tetragonal CaCu₂P₂ (space group P4/nmm), (100) facet, 7.9 Å thick film | DFT (r2SCAN) | electron work function: 4.30 eV
tetragonal Nb₂Pd (space group P4/nmm), Hf atom occupying a Nb lattice site (Hf_Nb) (next to 13 Nb and 1 Pd), 1 out of 16 | r²SCAN+SOC (remark: doubtful: it includes the strain energy of another functional's geometry) | ΔE_sub: 0.36 eV
monoclinic Cs₅F₄Cl (space group C2/m), neutral F vacancy (V_F) (site 1 of 2), 30-atom cell, μ_i = μ_i(pure element) | DFT-PBEsol | energy of formation: 5.83 eV
post-titanite CaGe₂O₅, vanadium atom occupying a Ge lattice site (6-fold site), 1 out of 8 | hybrid DFT (HSE06) (remark: doubtful) | calculated widest band gap in the vicinity of the Fermi level: 3.539 eV
cubic V₁₂As₃P (space group Fm-3) | SevenNet-0 (machine-learned potential) | G_H: 36.50 GPa | polycrystalline Young's modulus (Hill): 102.2 GPa | frequency of the highest optical mode at Γ in the computed cell: 224.5 cm-1 | enthalpy of mixing ΔH_mix from the Pm-3n end members V₃P and V₃As: 5.464 meV atom⁻¹ | Poisson's ratio (Hill): 0.401 | polycrystalline longitudinal sound velocity: 5.707 km/s
MgRhZn, (001)-oriented slab, ca. 14 Å thick, in the ordered crystal's own setting, outermost Mg sites occupied by Ag | hybrid DFT (HSE06) | electron work function: 4.88 eV
FrCuO2 (space group Cmcm) | DFT (r2SCAN) | V/N: 23.0 Å³/atom
NaSr2Ta3O9 (space group P-3m1), neutral Na-on-Sr antisite, 30-atom cell | BEEF-vdW | average DOS within approximately ±0.4 eV of the Fermi level: 0.179 states/eV per atom
orthorhombic MnAu₂Sn₆ (space group Immm), (110) facet, 11.1 Å thick film | hybrid DFT (HSE06) (remark: doubtful: it includes the strain energy of another functional's geometry) | surface energy σ: 0.48 J m⁻²
cubic Mg₆Si₂N (space group Fm-3m) | DFT (LDA) | average DOS within approximately ±0.2 eV of the Fermi level: 0.407 states/eV per atom
Mn3Al8CdSi (space group P1), close pair | DFT (r2SCAN) | shortest Cd–Cd distance: 2.821 Å
orthorhombic HfGe (space group Cmcm), (110) facet, 10.4 Å thick film | DFT-PBEsol | surface energy σ: 2.29 J m⁻²
monoclinic Ga₆AlP₅As₂ (space group Cm), neutral As vacancy (V_As) (site 2 of 2), 42-site supercell | hybrid DFT (HSE06) | mean outward displacement of first-shell atoms from the defect site: -0.177 Å | largest displacement magnitude among host-lattice atoms: 0.518 Å
monoclinic NbI₃Br (space group C2/m) | PBE0-1/3 | calculated VBM–CBM gap: 1.94 eV
rhombohedral V₂Mo₂Al₃ (space group R-3m), (0001) facet, 12.3 Å thick film | SCAN+rVV10 | average DOS within approximately ±0.2 eV of the Fermi level: 0.740 states/eV per atom
fcc plutonium dihydride | DFT-PBEsol (remark: not the ground state) | average DOS within approximately ±0.4 eV of the Fermi level: 1.730 states/eV per atom | electron spin polarization in an energy window around E_F: 84.72 % | maximum local spin moment: 4.323 μ_B
tetragonal FeCoPtNi₅ (space group P4/mmm), Pb atom occupying a Pt lattice site (Pb_Pt), 1 out of 4 | DFT-PBEsol | unit cell dimension a: 3.570 Å | c-axis lattice parameter: 7.118 Å | average nearest-neighbor distance at the 12-coordinate dopant site: 2.616 Å | change in cell volume per atom: 1.534 %
monoclinic Sr₄Pt₂Cu₆PbAs₇ (space group Cm), distant dopant pair | DFT (r2SCAN) | average DOS within approximately ±0.4 eV of the Fermi level: 0.356 states/eV per atom
trigonal Ba₃CaGe₂O₈ (space group P-3m1), Se atom occupying an O lattice site (Se_O) (2-fold site), 1 out of 16 | hybrid DFT (HSE06) (remark: doubtful: two programs disagree under PBEsol) | ΔE_sub: 2.84 eV
triclinic Y₆SbP₂Se₃ (space group P-1), S atom occupying a P lattice site (S_P), 1 out of 6 | optB88-vdW | average DOS within approximately ±0.4 eV of the Fermi level: 0.350 states/eV per atom
orthorhombic WSSe (space group Pnma), free-standing 2D crystal, 1L | rev-vdW-DF2 | hole effective mass m_h* harmonically averaged over directions: 0.415 m_0
D024 TiPd₃ (space group P6₃/mmc), Fe atom occupying a Ti lattice site (Fe_Ti) (site 2 of 2), 1 out of 12 | DFT-PBEsol | average DOS within approximately ±0.4 eV of the Fermi level: 0.392 states/eV per atom | electron spin polarization in an energy window around E_F: -22.50 % | net spin magnetisation per cell: 4.603 μ_B | maximum local spin moment: 3.425 μ_B
SrLa4Te5 (space group I4/mmm) | DFT-PBEsol | B_0: 56 GPa
rhombohedral Sr₂ScBiO₆ (space group R-3), (11-20) facet, 5.8 Å thick film | DFT (r2SCAN) | CBM depth below vacuum: 3.88 eV